Compound, System, Theory, Remark, Ga 2p XPS binding energy shift vs. the mean over Ga atoms in the defect-free film [eV]
amorphous InGaZnO4, "Ga atom (with a share of the trapped electrons; neighbours O at 1.85, 1.88 and 1.90 Å; nearest metal In at 2.64 Å; 1.59 Å from the defect) at an O vacancy (charge 0; the missing O was bonded to 1 In, 1 Ga and 1 Zn; nearest metals In at 1.4 Å, Ga at 1.6 Å, Zn at 2.3 Å, Zn at 2.8 Å and Zn at 3.0 Å)", HSE06 ΔSCF on r2SCAN geometries, not checked against measurements; a learned potential made the glass, -0.35